[HSEsol] tetragonal CaPdAgSi₂ (100) surface (#119), 10.5 Å thick film (remark: doubtful: it includes the strain energy of another functional's geometry): E_surf = 1.24 J m-2
[PBEsol] tetragonal La₄In₂O (100) surface (#139), 9.8 Å thick film: E_surf = 0.87 J m-2